formula	space group	system	theory	remark	formation enthalpy [eV]
Zr2Mo2C3	No. 160	neutral vacancy on the molybdenum sublattice (V_Mo) (3-fold site), relative to the pure elements, supercell of 28 atoms	hybrid DFT (HSE06)	doubtful: it includes the strain energy of another functional's geometry	2.6
Zr5Sb3S	P-31m	neutral Sb vacancy, 54-atom cell, from the pure elements	hybrid DFT (HSE06)	doubtful: it includes the strain energy of another functional's geometry	3.4
RbPd2F5	No. 74	neutral vacancy on the palladium sublattice (V_Pd) (4-fold site), relative to the pure elements, supercell of 32 atoms	DFT-PBEsol	-	-0.4
Mg2Cd4HgSe7	No. 160	neutral mercury on the magnesium site (Hg_Mg) (site 2 of 2), relative to the pure elements, supercell of 42 atoms	MACE-MPA-0 (machine-learned potential)	-	2.1